Calculated properties

V–O bond scission in VO(OH)2-OVO(OH)2, a molecular model of V2O5, via acidic hydrolysis with H3O⁺ in water, 3 extra explicit H2O, [etchant] = 1 M, hydrolysis pathway by PBE0-D3(BJ)/SMD//B3LYP-D4 (remark: this method missed its lab check; the metal has fewer neighbors than in many solids, so may react far more easily than its film; the metal may hold too few waters; ωB97M-V's barriers on metals are below measured ones; forms with a further bridge, which can be much lower, were left out) => base-10 logarithm of the per-bond Eyring rate in s⁻¹ at 25 °C and an etchant concentration of 1 mol L⁻¹ -0.7
the aqueous cleavage of the Si-N bond of Si(NH2)(OH)2-N(SiH3)2 (a cluster model of silicon nitride) by F⁻ with NH4⁺, 3 further explicit waters, etchant at 1 mol/L, its parts already together, associative path by r2SCAN-D4/SMD//B3LYP-D4 (remark: this method missed its lab check; the change with temperature is unreliable; ωB97M-V's Si-N barriers are far below those from measured etch rates) => common logarithm of the transition-state theory (TST) rate per bond per second with 1 molar pre-associated etchant at 80 °C 5.3
HF/H3PO4 attack on the Si–N bond of Si(OSiH3)(NH2)2–NHSiH3 (SiON cluster model) in water, 3 additional explicit water molecules, 1 M preassociated etchant, associative pathway by LC-ωPBE-D3(BJ)/SMD//B3LYP-D4 (remark: this method missed its lab check; the change with temperature is unreliable; probably overstates the barrier, as another protonated group would leave first; another of the molecules may react from a side branch more easily; ωB97M-V's Si-N barriers are far below those from measured etch rates) => common logarithm of the transition-state theory (TST) rate per bond per second with 1 molar pre-associated etchant at 80 °C 0.0, common logarithm of the transition-state theory (TST) rate per bond per second with 1 molar pre-associated etchant at 160 °C 2.5
Sn-O bond breaking by OH⁻(aq) in SnO2 modeled as a SnF3-OSn(OH)3 cluster, 3 extra explicit H2O, [etchant] = 1 M, hydrolysis pathway by r2SCAN-D4/SMD//B3LYP-D4 (remark: this method missed its lab check; the change with temperature is unreliable; the metal has fewer neighbors than in many solids, so may react far more easily than its film; the metal may hold too few waters; ωB97M-V's barriers on metals are below measured ones; forms with a further bridge, which can be much lower, were left out) => base-10 logarithm of the per-bond Eyring rate in s⁻¹ at 80 °C and an etchant concentration of 1 mol L⁻¹ 2.0
Ti–O bond cleavage in TiF3-OTi(OH)3 (a cluster model of TiO2) by HCl in aqueous solution, explicit solvation by 3 extra waters, 1 molar etchant in preassociated form, bond from metal to entering group formed first by PBE0-D3(BJ)/SMD//B3LYP-D4 (remark: this method missed its lab check; the metal has fewer neighbors than in many solids, so may react far more easily than its film; the metal may hold too few waters; ωB97M-V's barriers on metals are below measured ones; forms with a further bridge, which can be much lower, were left out) => common logarithm of the transition-state theory (TST) rate per bond per second with 1 molar pre-associated etchant at 25 °C 2.6
Ge(OH)2F-GeH3 + HF reaction in water (Ge-Ge cleavage, Ge cluster model), 1 M etchant, 3 more waters treated explicitly, associative channel by ωB97M-V/C-PCM//B3LYP-D4 (remark: this method missed its lab check; the change with temperature is unreliable; ωB97M-V's barriers for Ge and SiGe are far above those from measured etch rates) => base-10 logarithm of the per-bond Eyring rate in s⁻¹ at 80 °C and an etchant concentration of 1 mol L⁻¹ -14.8
attack by H2O2, with retention of its O–O bond, that ruptures the Y–O bond of an YF2(H2O)-OY(OH)2(H2O) cluster representing Y2O3 in aqueous medium, 3 additional explicit water molecules, 1 M etchant, pathway in which the metal first binds the incoming group by ωB97M-V/C-PCM//B3LYP-D4 (remark: this method missed its lab check; the metal has fewer neighbors than in many solids, so may react far more easily than its film; the metal may hold too few waters; ωB97M-V's barriers on metals are below measured ones; forms with a further bridge, which can be much lower, were left out) => base-10 logarithm of the per-bond Eyring rate in s⁻¹ at 25 °C and an etchant concentration of 1 mol L⁻¹ 2.6
reaction of the Ga2O3 model cluster Ga(OH)2(H2O)-OGa(OH)2(H2O) with two molecules of HF in water that breaks the Ga–O bond, explicit solvation by 3 extra waters, 1 molar etchant in preassociated form, bond from metal to entering group formed first by PBE0-D3(BJ)/SMD//B3LYP-D4 (remark: this method missed its lab check; the metal has fewer neighbors than in many solids, so may react far more easily than its film; the metal may hold too few waters; ωB97M-V's barriers on metals are below measured ones; forms with a further bridge, which can be much lower, were left out) => common logarithm of the transition-state theory (TST) rate per bond per second with 1 molar pre-associated etchant at 25 °C 5.9
Si etch reaction in which HF2⁻(aq) accompanied by NH4⁺(aq) cleaves the Si-Si bond of the model cluster SiH(SiH3)(OH)-SiH3, 3 additional explicit water molecules, 1 M preassociated etchant, associative pathway by r2SCAN-D4/SMD//B3LYP-D4 (remark: this method missed its lab check; the change with temperature is unreliable) => common logarithm of the transition-state theory (TST) rate per bond per second with 1 molar pre-associated etchant at 80 °C -0.1
Si–O bond cleavage in Si(OH)3-OSiH3 (a cluster model of SiO2) by H3PO4 in aqueous solution, 1 M etchant, 6 more waters treated explicitly, associative channel by PBE0-D3(BJ)/SMD//B3LYP-D4 (remark: this method missed its lab check; the change with temperature is unreliable) => base-10 logarithm of the per-bond Eyring rate in s⁻¹ at 80 °C and an etchant concentration of 1 mol L⁻¹ 0.6, base-10 logarithm of the per-bond Eyring rate in s⁻¹ at 160 °C and an etchant concentration of 1 mol L⁻¹ 1.1
the aqueous cleavage of the Si-O bond of Si(OH)2F-OSiH3 (a cluster model of SiO2) by H3PO4 with H3O⁺, 3 further explicit waters, etchant at 1 mol/L, its parts already together, associative path by ωB97M-V/C-PCM//B3LYP-D4 (remark: this method missed its lab check; the change with temperature is unreliable) => common logarithm of the transition-state theory (TST) rate per bond per second with 1 molar pre-associated etchant at 80 °C -0.8, common logarithm of the transition-state theory (TST) rate per bond per second with 1 molar pre-associated etchant at 160 °C -0.4
Ti-O bond breaking by HF2⁻(aq) in TiO2 modeled as a Ti(OH)3-OTi(OH)3 cluster, no explicit water beyond the model, etchant concentration 1 mol·L⁻¹, initial binding of the new group at the metal by PBE0-D3(BJ)/SMD//B3LYP-D4 (remark: this method missed its lab check; the change with temperature is unreliable; the metal has fewer neighbors than in many solids, so may react far more easily than its film; the metal may hold too few waters; with so few waters the barrier may be far off; ωB97M-V's barriers on metals are below measured ones; forms with a further bridge, which can be much lower, were left out) => base-10 logarithm of the per-bond Eyring rate in s⁻¹ at 80 °C and an etchant concentration of 1 mol L⁻¹ 5.0
NH3-aided breaking of the Si-Si bond by H2O under aqueous conditions in silicon modeled as the cluster SiH2(OH)-SiH3, 1 M etchant, 3 more waters treated explicitly, associative channel by ωB97M-V/C-PCM//B3LYP-D4 (remark: this method missed its lab check; the change with temperature is unreliable) => base-10 logarithm of the per-bond Eyring rate in s⁻¹ at 80 °C and an etchant concentration of 1 mol L⁻¹ 3.6
scission of the B–O bond in the borosilicate glass model cluster B(OH)2-OSi(OH)3 by aqueous HF2⁻, no extra explicit H2O, [etchant] = 1 M, associative mechanism by r2SCAN-D4/SMD//B3LYP-D4 (remark: this method missed its lab check; the change with temperature is unreliable; with so few waters the barrier may be far off) => base-10 logarithm of the per-bond Eyring rate in s⁻¹ at 80 °C and an etchant concentration of 1 mol L⁻¹ 4.4
aqueous cleavage of the Si-O bond of Si(OH)3-OB(OH)3⁻ (a cluster model of borosilicate glass) by HF2⁻ with NH4⁺, 3 additional explicit water molecules, 1 M preassociated etchant, associative pathway by LC-ωPBE-D3(BJ)/SMD//B3LYP-D4 (remark: this method missed its lab check; the change with temperature is unreliable) => common logarithm of the transition-state theory (TST) rate per bond per second with 1 molar pre-associated etchant at 80 °C 3.6
Si–O bond cleavage in Si(OH)3-OGa(OH)2(H2O) (gallium silicate cluster model) by H3PO4 in aqueous solution, 1 M etchant, 3 more waters treated explicitly, associative channel by PBE0-D3(BJ)/SMD//B3LYP-D4 (remark: this method missed its lab check; the change with temperature is unreliable; the metal has fewer neighbors than in many solids, so may react far more easily than its film; the metal may hold too few waters; forms with a further bridge, which can be much lower, were left out) => base-10 logarithm of the per-bond Eyring rate in s⁻¹ at 80 °C and an etchant concentration of 1 mol L⁻¹ 2.5, base-10 logarithm of the per-bond Eyring rate in s⁻¹ at 160 °C and an etchant concentration of 1 mol L⁻¹ 2.9
OH⁻-mediated scission of the B–N bond in B(NH2)2–NHB(NH2)2 in water (boron nitride cluster model), 1 M etchant, 3 more waters treated explicitly, associative channel by r2SCAN-D4/SMD//B3LYP-D4 (remark: this method missed its lab check; the change with temperature is unreliable) => base-10 logarithm of the per-bond Eyring rate in s⁻¹ at 80 °C and an etchant concentration of 1 mol L⁻¹ -2.5
aqueous oxidation of the Ge-Si bond of Ge(OH)2-Si on an edge of a ten-atom cage cut from silicon and capped with H, as on a (100) face, with Si elsewhere (a cluster model of SiGe) by HO2⁻, microsolvated by 3 additional H2O, c(etchant) = 1 mol/L, oxidation in multiple steps by ωB97M-V/C-PCM//B3LYP-D4 (remark: this method missed its lab check; the change with temperature is unreliable; ωB97M-V's barriers for Ge and SiGe are far above those from measured etch rates) => base-10 logarithm of the per-bond Eyring rate in s⁻¹ at 80 °C and an etchant concentration of 1 mol L⁻¹ 8.4
H3PO4-aided breaking of the Si-Si bond by H2O under aqueous conditions in silicon modeled as the cluster SiH2(OH)-SiH3, with 3 extra water molecules treated explicitly, 1 mol L⁻¹ etchant, direct pathway involving no adduct by PBE0-D3(BJ)/SMD//B3LYP-D4 (remark: this method missed its lab check; the change with temperature is unreliable) => base-10 logarithm of the per-bond Eyring rate in s⁻¹ at 80 °C and an etchant concentration of 1 mol L⁻¹ -5.1, base-10 logarithm of the per-bond Eyring rate in s⁻¹ at 160 °C and an etchant concentration of 1 mol L⁻¹ -3.6
the aqueous cleavage of the Hf-N bond of Hf(OH)3-NHHf(OH)3 (a cluster model of the oxidised surface of a nitride of Hf) by water, 3 further explicit waters, in pure water, hydrolysis by ωB97M-V/C-PCM//B3LYP-D4 (remark: this method missed its lab check; the change with temperature is unreliable; the metal has fewer neighbors than in many solids, so may react far more easily than its film; the metal may hold too few waters; ωB97M-V's barriers on metals are below measured ones; forms with a further bridge, which can be much lower, were left out) => per-bond log10 TST rate (rate in s⁻¹) in water alone at T = 80 °C 0.2, per-bond log10 TST rate (rate in s⁻¹) in water alone at T = 160 °C 2.2
the aqueous cleavage of the Si-Sb bond of SiH2(OH)-SbH2 (a cluster model of antimony-doped silicon) by HF2⁻ with NH4⁺, 3 further explicit waters, etchant at 1 mol/L, its parts already together, associative path by ωB97M-V/C-PCM//B3LYP-D4 (remark: this method missed its lab check; the change with temperature is unreliable) => common logarithm of the transition-state theory (TST) rate per bond per second with 1 molar pre-associated etchant at 80 °C 4.0
Si–O bond cleavage in Si(OSiH3)2(OH)-OH (a cluster model of SiO2) by HF in aqueous solution, 1 M etchant, 3 more waters treated explicitly, associative channel by ωB97M-V/C-PCM//B3LYP-D4 (remark: this method missed its lab check) => base-10 logarithm of the per-bond Eyring rate in s⁻¹ at 25 °C and an etchant concentration of 1 mol L⁻¹ 1.5
the aqueous cleavage of the W-O bond of WO2(OH)-OWO2OH (a cluster model of WO3) by acid hydrolysis with H3O⁺, 4 further explicit waters, etchant at 1 mol/L, hydrolysis by PBE0-D3(BJ)/SMD//B3LYP-D4 (remark: this method missed its lab check; the change with temperature is unreliable; the vibrations don't confirm a saddle; the metal has fewer neighbors than in many solids, so may react far more easily than its film; the metal may hold too few waters; ωB97M-V's barriers on metals are below measured ones; forms with a further bridge, which can be much lower, were left out) => base-10 logarithm of the per-bond Eyring rate in s⁻¹ at 80 °C and an etchant concentration of 1 mol L⁻¹ 7.1, base-10 logarithm of the per-bond Eyring rate in s⁻¹ at 160 °C and an etchant concentration of 1 mol L⁻¹ 6.2
Hf-O bond breaking by HF2⁻(aq) in HfO2 modeled as a Hf(OH)3-OHf(OH)3 cluster, 3 additional explicit water molecules, 1 M etchant, pathway in which the metal first binds the incoming group by r2SCAN-D4/SMD//B3LYP-D4 (remark: this method missed its lab check; the change with temperature is unreliable; the metal has fewer neighbors than in many solids, so may react far more easily than its film; the metal may hold too few waters; ωB97M-V's barriers on metals are below measured ones; forms with a further bridge, which can be much lower, were left out) => base-10 logarithm of the per-bond Eyring rate in s⁻¹ at 80 °C and an etchant concentration of 1 mol L⁻¹ 4.5
hydrolysis of the Si–O bond in the SiO2 cluster model Si(OH)2F-OSi(OH)3 by H2O in aqueous solution, no extra explicit H2O, [etchant] = 1 M, associative mechanism by LC-ωPBE-D3(BJ)/SMD//B3LYP-D4 (remark: this method missed its lab check; the change with temperature is unreliable) => per-bond log10 TST rate (rate in s⁻¹) in water alone at T = 80 °C -7.5, per-bond log10 TST rate (rate in s⁻¹) in water alone at T = 160 °C -4.7
hydrolysis of the Si–O bond in the SiO2 cluster model SiF3-OSi(OH)3 by H2O in aqueous solution, no extra explicit H2O, [etchant] = 1 M, associative mechanism by LC-ωPBE-D3(BJ)/SMD//B3LYP-D4 (remark: this method missed its lab check; the change with temperature is unreliable) => per-bond log10 TST rate (rate in s⁻¹) in water alone at T = 80 °C -4.7, per-bond log10 TST rate (rate in s⁻¹) in water alone at T = 160 °C -2.3
aqueous cleavage of the Si-N bond of the silicon oxynitride cluster model Si(OSiH3)(NH2)2-NHSiH3 by HF2⁻ with NH4⁺, 3 additional explicit water molecules, 1 M preassociated etchant, associative pathway by ωB97M-V/C-PCM//B3LYP-D4 (remark: this method missed its lab check; the change with temperature is unreliable; probably overstates the barrier, as another protonated group would leave first; another path, with a much lower barrier, may be taken instead; ωB97M-V's Si-N barriers are far below those from measured etch rates) => common logarithm of the transition-state theory (TST) rate per bond per second with 1 molar pre-associated etchant at 80 °C 4.8
HF2⁻-mediated Si–N bond breaking in the Si(OH)3-NH2 cluster model of silicon nitride in water, 1 M etchant, 6 more waters treated explicitly, associative channel by PBE0-D3(BJ)/SMD//B3LYP-D4 (remark: this method missed its lab check; the change with temperature is unreliable; ωB97M-V's Si-N barriers are far below those from measured etch rates) => base-10 logarithm of the per-bond Eyring rate in s⁻¹ at 80 °C and an etchant concentration of 1 mol L⁻¹ 7.6
aqueous cleavage of the Si-Si bond of SiF-Si at a corner of a ten-atom cage cut from silicon and capped with H, as on a (111) face (a cluster model of silicon) by water (helped by NH3), 1 M etchant, 3 more waters treated explicitly, associative channel by PBE0-D3(BJ)/SMD//B3LYP-D4 (remark: this method missed its lab check; the change with temperature is unreliable) => base-10 logarithm of the per-bond Eyring rate in s⁻¹ at 80 °C and an etchant concentration of 1 mol L⁻¹ 4.2
aqueous Si-Br bond hydrolysis in the halogen-etched Si model cluster Si(SiH3)3-Br, A-type (associative) path, +1 explicit H2O, neat water by ωB97M-V/C-PCM//B3LYP-D4 (remark: this method missed its lab check; the change with temperature is unreliable; rough, as its top isn't a saddle) => per-bond log10 TST rate (rate in s⁻¹) in water alone at T = 80 °C 2.5, per-bond log10 TST rate (rate in s⁻¹) in water alone at T = 160 °C 3.1
wet-etch step in which aqueous OH⁻ breaks the Si-H bond of the silicon model cluster Si(SiH3)3-H, 1 M etchant, 2 more waters treated explicitly, associative channel by LC-ωPBE-D3(BJ)/SMD//B3LYP-D4 (remark: this method missed its lab check; the change with temperature is unreliable) => base-10 logarithm of the per-bond Eyring rate in s⁻¹ at 80 °C and an etchant concentration of 1 mol L⁻¹ 0.9
P–O bond cleavage in PO(OH)2-OSi(OH)3 (a cluster model of phosphosilicate glass) by HF in aqueous solution, 1 M etchant, 3 more waters treated explicitly, associative channel by PBE0-D3(BJ)/SMD//B3LYP-D4 (remark: this method missed its lab check; the change with temperature is unreliable) => base-10 logarithm of the per-bond Eyring rate in s⁻¹ at 80 °C and an etchant concentration of 1 mol L⁻¹ -5.4